Formula & Symmetry & System & Method & Remark & Density of states within about 0.2 eV of the Fermi level [states/eV per atom] \\
\hline
monoclinic HfTiS$_{2}$Se$_{2}$ & Pm & freestanding sheet, layer count 3 & PBE+D3(BJ) & doubtful & 0.120 \\